First-principles data

Q: What does PBE+D3 give for a neutral Al antisite on the Ga site (site 2 of 2) in AlGaInAs3 [P1] (24-atom supercell, referenced to the pure elements) (remark: doubtful: it includes the strain energy of another functional's geometry)?
A: The energy of formation is -0.27 eV.

Task: estimate the PBEsol result for a neutral Ba vacancy (site 1 of 3) in Ba4Ta2O9 [P63/m] (30-atom cell, from the pure elements).
Answer: energy of formation 9.15 eV

Q: What does LDA give for a neutral S vacancy (6-fold site) in GeSb2S2Te2 [R3m] (28-atom cell, from the pure elements) (remark: doubtful: it includes the strain energy of another functional's geometry)?
A: The energy of formation is 1.97 eV.

Task: estimate the PBEsol result for a neutral missing O atom (next to 3 Mg and 1 Zn) in ordered Mg0.5Zn0.5O [R3m] (28-atom supercell, referenced to the pure elements).
Answer: energy of formation 5.32 eV

Task: estimate the PBE result for a neutral missing Mg atom (site 3 of 4) in MgS [P63mc] (in the sulfur-rich limit, using a cell of 64 atoms) (remark: doubtful: it includes the strain energy of another functional's geometry).
Answer: energy of formation 2.88 eV

Task: estimate the r²SCAN result for a neutral H interstitial defect in CaO [I4/mmm] (+3% biaxial (001) strain, 32-atom supercell, O-rich conditions).
Answer: energy of formation 2.94 eV

Task: estimate the PET-OMat-S (machine-learned potential) result for a neutral missing Se atom (next to 3 Ti) in PtTiSe4 [P-3m1] (24-atom supercell, referenced to the pure elements) (remark: doubtful: it includes the strain energy of another functional's geometry).
Answer: energy of formation 2.12 eV

Task: estimate the PBEsol result for a neutral missing O atom (next to 2 Zr) in ordered PbZr0.5Ti0.5O3 [Pm] (30-atom supercell, referenced to the pure elements).
Answer: energy of formation 5.21 eV